Calculated properties

Tl2SiSe3 in P-1 by r²SCAN+rVV10 -> principal component of the electric field gradient at the silicon site -2.27 ×10²¹ V/m², EFG asymmetry parameter η at the Si site 0.78